Computed values

| Crystal | Symmetry | System | Theory | VBM depth below vacuum [eV] |
|---|---|---|---|---|
| BiGaO3(001) surface | Pcca, no. 54 | a half-occupied layer of O termination above Ga, from the bulk band edges | r²SCAN | 6.58 |
| Cs3AsSe4 | Pnma | (011) surface, ending in Se over Cs, from the bulk band edges | HSE06 | 5.28 |
| CoSbS | Pbca | (010) surface, ending in Sb over Co, from the bulk band edges | HSE06 | 5.53 |
| LaAgO2(10-10) surface | P63/mmc, no. 194 | AgO2 termination above 2 La, from the bulk band edges | HSE06 | 6.09 |
| Ca2ZnAsN(10-1) surface | P21/m, no. 11 | As termination above CaZn, from the bulk band edges | r²SCAN | 3.52 |
| InSbS3(101) surface | Pnma, no. 62 | Sb termination above S and S, from the bulk band edges | r2SCAN+rVV10 | 5.05 |
| SrCu2S2 | Pnma | (210) surface, ending in S over S and Sr, from the bulk band edges | r²SCAN | 4.52 |
| LiYSiO4(001) surface | P21/c, no. 14 | a half-occupied layer of O termination above O, from the bulk band edges | r²SCAN | 7.81 |